At the GGA-PBEsol level, orthorhombic BaCaNb2O6 (Amm2, #38) (remark: doubtful) shows a density of states within about 0.2 eV of the Fermi level of 0.248 states/eV per atom.